Calculated properties

We ran PBEsol on the (10-10) face of Ru2B3 (space group P6_3/mmc) (7.5 Å slab) and found that its average nearest-neighbour interatomic distance is 1.992 Å, its slab thickness between the outermost nuclei is 5.651 Å and its shortest interatomic distance is 1.752 Å.